Computed values

We ran r2SCAN on HSE06 geometries on a substitutional Ni impurity at the Si site in 4H-SiC in #186 (4H polytype, charge +1, spin 1/2, on the hexagonal site of Si, about Cs symmetry, nucleus: C with 4 Si at 1.88 to 1.89 Å, 4.74 Å from the atom with the most spin, mean of 2 alike) (remark: in a test radical the isotropic part was over 25% off the all-electron value) and found that its isotropic ¹³C hyperfine coupling constant is 8.00 MHz and its b(¹³C) (where A∥ = a + 2b) is 1.97 MHz. When inward diffusion of C at the Co/Si-terminated CoSi2(110) surface (1.2 C atoms/nm², from its most stable site up to 2.15 Å deep to that 2.15 to 4.3 Å deep) is calculated with rev-vdW-DF2 + harmonic transition-state theory (remark: not checked against measurements; a lower route may have been missed), the log₁₀(k/s⁻¹) at 200 °C is -2.2, the log₁₀(k/s⁻¹) at 300 °C is 0.5 and the log₁₀(k/s⁻¹) at 400 °C is 2.4. When a free-standing α-PbO2-type (Pbcn) SnO2(110) slab with 5 cation layers (indexed on a 4.7 × 5.7 × 5.2 Å cell, bare) is calculated with one-shot HSE06 on r2SCAN+rVV10 orbitals and geometries (remark: not checked against measurements; the k-mesh can miss a band edge), the average ionization potential of the two surfaces is 8.31 eV. We ran ωB97X-D3(BJ) on gaseous VO(OH)3 (name: trihydroxooxovanadium) and found that its zero-point energy EZP is 1.216 eV, its lowest harmonic vibrational frequency is 239 cm-1 and its maximum harmonic wavenumber ν̃_max is 3905 cm-1.